DFT results

Crystal	Space group	System	Method	Remark	E_vac − E_CBM [eV]	observed
SnSi3	P3m1, trigonal	(11-20) face, 8.0 Å layer with hydrogen surface passivation	r2SCAN meta-GGA	-	3.14	-
Au2NaCs	P4/mmm, tetragonal	(110) face, slab thickness = 5.6 Å	DFT (PBEsol)	-	2.79	-
WMoO6	Pm	sheet, 1 layer	SCAN	doubtful	7.17	-
AlBN2	P3m1, trigonal	(11-20) face, slab thickness = 10.0 Å	DFT (PBEsol)	-	2.46	-
zinc blende gallium(III) phosphide	F-43m, cubic	(110) face, slab thickness = 7.7 Å	revPBE	-	3.94	electron affinity 3.45 eV (single crystal, (110) face, cleaved surface, approximate preliminary value, photoemission)
Ge2SSe	-	sheet	r2SCAN meta-GGA	-	3.21	-
BeO	P42/mnm	(100) surface, 11.5 Å film	HSEsol	-	0.96	BeO (P63mc): electron affinity 1.5 eV
BiSbTe3	R3m, rhombohedral	two-dimensional structure, 2L	PBE+D3(BJ)	doubtful	4.40	-
In2O3	P3121	(0001) surface, 4.9 Å film	DFT (PBE)	-	5.55	In2O3 (Ia-3): electron affinity 4.45 eV
HfO2	-	(100) film, about 8 Å thick, with Se for the outermost O	optB88-vdW	-	4.93	-
wurtzite CdO	P63mc	(11-20) surface, 5.5 Å film	DFT (PBEsol)	-	4.97	-
α-LiFeO2-type lithium indium oxide	-	(110) face, slab thickness = 6.1 Å	HSE06@PBE	-	3.56	-